Calculated properties

1. Mn₂Sn(PO₄)₃ (space group R3̄c, rhombohedral): r2SCAN+U density of states at the Fermi level with spin-orbit coupling 0.16 per eV per atom
2. ScHfCu₆ (space group Pmm2, orthorhombic): r²SCAN E_form -0.2 eV/atom